Simulation summary

Crystal; Space group; System; Functional; Remark; Result; experiment
MnFe2PtNi8; Pmmm; -; MACE-MPA-0 (machine-learned potential); -; formation enthalpy -0.13 eV atom⁻¹; -
CdSnO₂; P4mm, No. 99; at 1.5 GPa; LDA; -; atomic volume 15.6 Å³ per atom; -
body-centered cubic Pd; -; -; WC; -; "mean density of states in a window of roughly ±0.2 eV centred on E_F 1.289 states/eV per atom; average v_F 4.770 10⁵ m/s"; -
Al8P3As5; P2; -; PBEsol; -; formation enthalpy -0.48 eV atom⁻¹; -
ordered AlP₀.₅Sb₀.₅; P-4m2, No. 115; -; PBEsol; -; "density 3.511 g/cm^3; average distance from each atom to its closest neighbor 2.470 Å; a-axis lattice constant 4.103 Å; lattice constant c 5.808 Å; mean distance d_avg of the 4 nearest atoms from the Al site 2.517 Å"; -
In₂GaAlP₄; Pmm2, No. 25; -; PBEsol; -; softest optical mode frequency at q = 0 (negative if unstable) 64.90 1/cm; -
HfTiO4; I-4m2; +0.75% shear strain between [110] and [001]; rSCAN; doubtful; harmonic mean of the directional hole effective masses 2.622 mₑ; -
spinel Co₃S₄; -; +2% (001) biaxial strain; PBE; -; "density 4.968 g/cm^3; average distance from each atom to its closest neighbor 2.178 Å; minimum first-shell distance around S 2.147 Å; longest center-to-vertex distance in the S coordination polyhedron 2.276 Å; strain perpendicular to the (001) plane -2.156 %"; unstrained Co3S4 (linneite, cubic, Fd-3m): density 4.86 g/cm³